| Crystal | Space group | System | Functional | Result |
|---|---|---|---|---|
| Cs3K2AuSb2 | R-3m | +1.2% biaxial strain in the (0001) plane | DFT (PBEsol) | energy relative to the unstrained cell 1.428 meV/atom; mean in-plane stress, positive in tension 0.468 GPa |
| beta-HfMo2O8 | C2/c | +3% uniaxial strain along [100], other dimensions held | PET-OMat-S (machine-learned potential) | energy relative to the unstrained cell 6.018 meV/atom; uniaxial stress, positive in tension 4.687 GPa |